{"formula": "bond scission in NbCl5* yielding NbCl4* + Cl* on Si-terminated NbSi2(10-12) after adsorption of an additional 13.7 Si atoms nm⁻²", "case": "simulation cell of 1.53 nm² in the surface plane", "xc": "rev-vdW-DF2", "remark": "the layer has a lower arrangement that the search missed; the surface itself rearranges", "breaking Nb-Cl bond distance at the TS [Å]": 3.26, "ν‡ (magnitude of the imaginary frequency, fixed slab) [cm⁻¹]": 25, "net Bader charge of the adsorbate at the transition state [e]": -0.74, "zero-point energy correction to the forward activation energy [eV]": -0.01}